Simulation summary

dielectric-dependent range-separated hybrid r2SCAN predicts that Ta on Mo's site in free-standing monolayer 2H-MoSe2 (remark: a charge is only barely stable) has a favored charge state with the Fermi energy at the gap centre of -1 e, an upper end of the range of stable charges of 1 e and a lower end of the range of stable charges of -1 e.